rhombohedral Bi2S2Se [R-3m] was studied in LDA, where its electron band mass equals 0.15 m_e.
monoclinic InS3Sc [P21/m] was studied in rVV10, where its electron band mass equals 0.83 m_e.
A two-dimensional crystal of trigonal S6Sn2Zr [P-31m] (3 layers) was studied in HISS+SOC, where its electron band mass equals 0.39 m_e.
monoclinic Al3GaIn6P10 [C2] was studied in GGA-PBEsol (remark: doubtful: it relaxed to a cell whose proportions differ from the given one's by over 8%), where its electron band mass equals 0.11 m_e.